Computed values

## CuInGa4Te8 in #111, calculated at 300 K
r2SCAN+rVV10 results
frequency below which heat is carried in 100 nm grains (50%): 39 cm-1
frequency below which heat is carried in 100 nm grains (90%): 71 cm-1

## RbCu2TaTe4 in #40
r2SCAN and r2SCAN+rVV10 results
static permittivity: 9.6

## Ag2Bi2O2SeS in #99
HSE06 + SOC results
undoped conductivity over relaxation time (a, 600 K): 0.00085 ×10¹⁸ per Ω m s
undoped conductivity over relaxation time (a, 900 K): 0.035 ×10¹⁸ per Ω m s
undoped conductivity over relaxation time (c, 600 K): 0.00038 ×10¹⁸ per Ω m s
undoped conductivity over relaxation time (c, 900 K): 0.012 ×10¹⁸ per Ω m s

## Cu2(OH)3Cl in P21/m
r2SCAN+rVV10 results
rms displacement at 298 K (Cu, a): 0.122 Å
rms displacement at 298 K (Cu, b): 0.082 Å
rms displacement at 298 K (Cu, c): 0.091 Å
rms displacement at 298 K (O, a): 0.111 Å
rms displacement at 298 K (O, b): 0.091 Å
rms displacement at 298 K (O, c): 0.100 Å